InP, Hᵢ-B_In associate, charge 0, spin 1/2, about C3v symmetry, nucleus: H with 1 B at 1.27 Å, part of the defect, 1.94 Å from the atom with the most spin
functional: hybrid DFT (HSE06)
remark: this charge is never the stable one
¹H isotropic hyperfine coupling constant: 53.9 MHz
¹H dipolar hyperfine coupling T (A∥ = a_iso + 2T): 23.9 MHz
spin density integrated over the atom's Voronoi cell: 0.124 electrons
atomic s spin population ρ_s (PAW sphere): 0.015 electrons
l = 1 component of the spin population in the atom's PAW sphere: 0.012 electrons

Si(100)-(2×1), with one H on each dimer atom, one impact of a neutral 50 eV Ar atom, incident at 75° from the normal, on a line that passes 1.61 Å from H 1.4 Å above the top and 0.75 Å from H 1.4 Å above the top, slab at 0 K, depths below the host's highest atom, negative above it
functional: r2SCAN molecular dynamics
remark: one trajectory, not a mean
projectile KE after 175.3 fs: 35.86 eV

OH-covered m-ZrO₂(001) with 7.5 nm⁻² bridge-bonded OH, after one-for-one Br-for-OH exchange of 0.9 OH nm⁻², simulation cell with a 1.07 nm² cross-section parallel to the surface
functional: r2SCAN+rVV10
Q_Bader (mean) of added Br bound to 2 Zr: -0.66 e
mean Br-Zr bond length for added Br bonded to 2 Zr: 2.858 Å

saddle point for N migration into the Si/Ti-terminated (210) surface of TiSi, axes b < c < a, the most weakly bound atom of an adsorbed layer of 5.1 N atoms/nm² (5 per cell), with the others left on the surface, between its most stable site up to 2.15 Å deep and that 2.15 to 4.3 Å deep
functional: rev-vdW-DF2
height of N relative to the top atomic plane of the clean surface: -3.19 Å
nearest N–Si separation: 1.72 Å
nearest N–Ti separation: 1.87 Å
distance from N to its nearest N neighbor in the adlayer: 4.01 Å
Bader charge of the nitrogen atom: -1.79 e

an O vacancy near the interface of amorphous HfO2 on amorphous SiO2 (model 2), 5.3 Å into the amorphous SiO2 from interface 1, total charge 0, reaction: Si-Si + H2 → Si-H + H-Si
functional: HSE06 + transition-state theory with a kT/h prefactor
remark: one path at one site in one model; not checked against measurements
log10 k_f (k_f in s⁻¹, ZPE-corrected) at 125 °C: -10.8
log10 k_f (k_f in s⁻¹, ZPE-corrected) at 400 °C: -0.9
log10(k_reverse [s⁻¹]) at 125 °C, incl. ZPE: -23.3
log10(k_reverse [s⁻¹]) at 400 °C, incl. ZPE: -8.3

the reaction MoCl4* → MoCl3* + Cl* on Mo(110) precovered with 14.3 Al per nm², 1.12 nm² cell
functional: harmonic transition-state theory on rev-vdW-DF2
remark: this method missed its lab check on clean surfaces' barriers; may be too fast, as any rise to the separated fragments isn't counted; further bonds break past the saddle
log10 of the reaction probability per gas-surface collision at 300 °C: 0.0

Sb4 supported on 4H-SiC(0001) with one H bonded to every surface Si atom, best structure from the search, no reaction with the substrate
functional: r2SCAN+rVV10
remark: this method missed its lab check; rests on an intact structure that is metastable against reacting with the surface
E_b = [n E_adatom/slab − E_cluster/slab − (n − 1) E_slab]/n: 2.23 eV
dissociation energy for loss of one atom as an isolated adatom: 3.76 eV

the reaction Ru(CH2CHCHCH2)(PhEt)* → Ru(PhEt)* + CH2CHCHCH2* on Ru(0001) precovered with 7.5 O per nm², 1.59 nm² cell, PhEt: ethylbenzene
functional: rev-vdW-DF2
remark: this method missed its lab check on clean surfaces' barriers; the barrier may be far too high, as the path may not begin at the reactant's lowest pose; DFT didn't follow the whole path; the saddle is mainly another motion than the bond's breaking
E_TS relative to the gas-phase reactant: -0.08 eV
transition-state destabilisation relative to the clean surface, both energies referenced to the gas (positive = less stable): 2.79 eV

fluorinated anatase TiO2(001), with 4.7 terminal F per nm², etch step *TiF + HF(g) → *TiF-F + H (on 1 O) (HF splitting its H-F bond), 1.28 nm² cell
functional: r2SCAN+rVV10
remark: not checked against measurements; a higher saddle may lie on the way; the saddle covers only a later part of the step; the saddle covers only part of the step
activation barrier in the reverse direction: 0.76 eV

crystalline Ga₂O₃ [C2/m], etch reaction 1/2 Ga2O3(s) + 3 HCl(g) + PEt3(g) → GaCl3(PEt3)(g) + 1.5 H2O(g)
functional: rev-vdW-DF2//r2SCAN+rVV10
remark: only r2SCAN+rVV10 has a lab check's verdict
ΔE_rxn per atom removed (overall reaction): -1.81 eV

Al(CH₃)₃_ad → Al(CH₃)₂_ad + CH₃_ad on Ti-precovered Al₃Ti(110) (Al-term., 17.9 Ti_ad/nm²), 1.4 nm² of surface per periodic cell
functional: harmonic transition-state theory on r2SCAN+rVV10//rev-vdW-DF2
remark: the same calculation in rev-vdW-DF2 missed its lab check on clean surfaces' barriers; the surface itself rearranges; the program warned about an electronic state; an adsorbed state may be short-lived; it may split as it lands; no saddle was found on the path
log₁₀ of the forward rate constant k_f (s⁻¹) at 200 °C: 12.2
log₁₀ of the forward rate constant k_f (s⁻¹) at 300 °C: 12.4
log₁₀ of the forward rate constant k_f (s⁻¹) at 400 °C: 12.5

IrSi [Pnma], Pt diffusion via vacancies, Si-site species + V_Si pair, cell setting with b < a < c
functional: DFT (r2SCAN)
remark: this method missed its lab check; an upper bound
E_a for diffusion at constant c_v: 0.26 eV